Computed values

| formula | symmetry | case | method | remark | result |
|---|---|---|---|---|---|
| NbPt3 | - | (100) film, about 9 Å thick, with Pd for the outermost Pt | HSE03 | - | electronic DOS in a window of about ±0.2 eV centered on the Fermi energy 0.617 states/eV per atom |
| CoV | - | (110) film, about 10 Å thick, with Ru for the outermost Co | DFT-r2SCAN | - | electronic DOS in a window of about ±0.2 eV centered on the Fermi energy 0.786 states/eV per atom; degree of spin polarisation around E_F 34.36 %; maximum site-projected spin moment 1.503 μ_B |
| intermetallic PdNiAu6 | I4/mmm | (100) facet, 10.1-Å-thick slab | DFT-PBEsol | doubtful | electronic DOS in a window of about ±0.2 eV centered on the Fermi energy 0.655 states/eV per atom |
| intermetallic TaW4Mo4 | - | thin (100)-oriented layer, roughly 10 angstroms thick, using the ordered phase's crystallographic axes, outermost molybdenum atoms replaced by chromium | DFT-r2SCAN | - | electronic DOS in a window of about ±0.2 eV centered on the Fermi energy 0.738 states/eV per atom; degree of spin polarisation around E_F 4.44 %; maximum site-projected spin moment 3.364 μ_B |
| intermetallic Mg2Pt3Al | Cmmm | (010) facet, 18.5-Å-thick slab | DFT-PBEsol | - | electronic DOS in a window of about ±0.2 eV centered on the Fermi energy 0.326 states/eV per atom |
| ordered Hf0.5Zr0.25Ti0.25Te2 | C2/m | two-dimensional structure, 2 layers thick | DFT (LDA) | - | electronic DOS in a window of about ±0.2 eV centered on the Fermi energy 0.304 states/eV per atom |
| intermetallic Ti3MoAl2 | P-3m1 | (10-10) facet, 7.7-Å-thick slab | DFT-HSE06 | - | electronic DOS in a window of about ±0.2 eV centered on the Fermi energy 0.549 states/eV per atom |
| WV2O6 (tungsten vanadium oxide) | P4_2/mnm | (001) facet, 17.2-Å-thick slab | LDA+U | - | electronic DOS in a window of about ±0.2 eV centered on the Fermi energy 0.189 states/eV per atom; maximum site-projected spin moment 1.715 μ_B |